amorphous In-Ga-Zn oxide (In:Ga:Zn = 3:1:1), O atom (bonded to 4 In at 2.09 to 2.31 Å), defect-free, quenched sample 7
functional: r²SCAN with semicore states
remark: such values missed their lab check; a learned potential made the glass
quadrupole coupling C_Q of ¹⁷O: -1.81 MHz

a-In–Ga–Zn–O with cation ratio In:Ga:Zn = 1:1:4, O atom (bonded to 4 Zn; 2.58 Å from the defect) at an O vacancy (charge 0; the missing O was bonded to 4 Zn; nearest metals Zn at 1.6 Å, Zn at 1.9 Å, Zn at 1.9 Å, Zn at 3.0 Å and In at 3.6 Å)
functional: DFT (r2SCAN)
remark: such values missed their lab check; a learned potential made the glass
quadrupole coupling C_Q of ¹⁷O: 1.48 MHz
field-gradient asymmetry η: 0.79

amorphous In-Ga-Zn oxide (In:Ga:Zn = 2:1:3), O atom (bonded to 3 In and 1 Zn; to 3 In without the defect; 3.10 Å from the defect) at interstitial H (charge -1; as a hydroxyl; nearest metals Zn at 2.5 Å, Zn at 2.6 Å, In at 2.8 Å, Ga at 3.0 Å and In at 3.2 Å)
functional: LAK on r²SCAN geometries
remark: such values missed their lab check; a learned potential made the glass; it may ionize in a larger cell; metals trap two of the electrons, and in HSE06 such forms are almost never as stable as charge +1; includes a lasting rearrangement of the glass; the sign means little, as η is near 1
quadrupole coupling C_Q of ¹⁷O: 2.16 MHz

low-density non-crystalline InGaZnO4 (mass density 4.75 g/cm³), O atom (of a hydroxyl; neighbours Ga at 2.05 Å (which has 5 O), Zn at 2.15 Å (4 O), In at 2.33 Å (5 O); H at 0.972 Å; 0.97 Å from the defect) at interstitial H (charge +1; as a hydroxyl; nearest metals Ga at 2.4 Å, Zn at 2.6 Å, In at 2.7 Å, Ga at 3.2 Å and Zn at 3.3 Å)
functional: HSE06 on r²SCAN geometries
remark: such values missed their lab check; a learned potential made the glass; includes a lasting rearrangement of the glass
quadrupole coupling C_Q of ¹⁷O: -5.51 MHz
field-gradient asymmetry η: 0.66

amorphous indium-gallium oxide (2:1 In:Ga), O atom (bonded to 3 In and 1 Ga; 3.09 Å from the defect) at an O vacancy (charge 0; the missing O was bonded to 4 In; nearest metals In at 1.6 Å, In at 2.2 Å, In at 2.2 Å, In at 2.6 Å and In at 3.6 Å)
functional: LAK on r²SCAN geometries
remark: such values missed their lab check; a learned potential made the glass
quadrupole coupling C_Q of ¹⁷O: 2.90 MHz

amorphous indium-zinc oxide (1:5 In:Zn), O atom (bonded to 1 In and 3 Zn at 1.97 to 2.13 Å) (the higher in coupling of 2 such), pristine structure from quench run 6
functional: LAK on r²SCAN geometries
remark: such values missed their lab check; a learned potential made the glass
quadrupole coupling C_Q of ¹⁷O: 2.08 MHz

amorphous indium-zinc oxide (1:1 In:Zn), O atom (bonded to 3 In and 1 Zn; 3.63 Å from the defect) at an O vacancy (charge +2; the missing O was bonded to 3 In and 1 Zn; nearest metals In at 2.0 Å, Zn at 2.2 Å, In at 2.4 Å, In at 2.5 Å and In at 3.5 Å)
functional: LAK on r²SCAN geometries
remark: such values missed their lab check; a learned potential made the glass
quadrupole coupling C_Q of ¹⁷O: -1.47 MHz

amorphous gallium-zinc oxide (1:1 Ga:Zn), O atom (bonded to 1 Ga and 2 Zn at 1.82 to 2.04 Å), pristine structure from quench run 7
functional: LAK on r²SCAN geometries
remark: such values missed their lab check; a learned potential made the glass
quadrupole coupling C_Q of ¹⁷O: 4.92 MHz

amorphous gallium-zinc oxide (2:1 Ga:Zn), O atom (neighbours Ga at 1.86 Å (which has 4 O), Ga at 1.89 Å (4 O), Ga at 1.95 Å (3 O); 3.18 Å from the defect) at an O vacancy (charge 0; the missing O was bonded to 2 Ga and 1 Zn; nearest metals Zn at 1.6 Å, Ga at 1.7 Å, Ga at 2.4 Å, Ga at 3.1 Å and Ga at 3.2 Å)
functional: DFT (r2SCAN)
remark: such values missed their lab check; a learned potential made the glass
quadrupole coupling C_Q of ¹⁷O: 5.18 MHz
field-gradient asymmetry η: 0.24

amorphous gallium-zinc oxide (1:5 Ga:Zn), O atom (bonded to 4 Zn at 1.91 to 2.49 Å), pristine structure from quench run 7
functional: LAK on r²SCAN geometries
remark: such values missed their lab check; a learned potential made the glass
quadrupole coupling C_Q of ¹⁷O: -4.31 MHz

a-In–Ga–Zn–O with cation ratio In:Ga:Zn = 1:3:6, O atom (bonded to 2 Ga and 1 Zn; 3.71 Å from the defect) at interstitial H (charge +1; as a hydroxyl; nearest metals Ga at 2.4 Å, Zn at 2.6 Å, Zn at 2.6 Å, Ga at 2.8 Å and Zn at 3.1 Å)
functional: DFT (r2SCAN)
remark: such values missed their lab check; a learned potential made the glass
quadrupole coupling C_Q of ¹⁷O: 4.39 MHz
field-gradient asymmetry η: 0.75

amorphous indium-gallium oxide (1:2 In:Ga), O atom (bonded to 1 In and 3 Ga; 2.77 Å from the defect) at interstitial H (charge -1; as H on metal; nearest metals Ga at 1.6 Å, In at 2.1 Å, Ga at 2.8 Å, Ga at 2.8 Å and Ga at 2.8 Å)
functional: LAK on r²SCAN geometries
remark: such values missed their lab check; a learned potential made the glass; usually not the lowest form at this charge
quadrupole coupling C_Q of ¹⁷O: -1.93 MHz